Q: What does PBEsol give for Cu₂ZrP₂ in P3̄m1, trigonal?
A: The elastic constant C33 is 243.2 GPa, the elastic constant C44 is 47.66 GPa, the Poisson's ratio (Voigt–Reuss–Hill average) is 0.310, the vL (polycrystal) is 6.095 km s⁻¹, the shear sound speed (polycrystalline) is 3.199 km s⁻¹ and the θD from elastic constants is 431.5 K.

Q: What does PBEsol give for ordered AgGeSiAs₂.₅P₀.₅ in P1, triclinic?
A: The incompressibility is 70 GPa.